When Mn₂CoAl₃ in P4/mmm (biaxially strained by -3% in the (001) plane) is calculated with GGA-PBEsol, the volume is 12.0 Å³ per atom.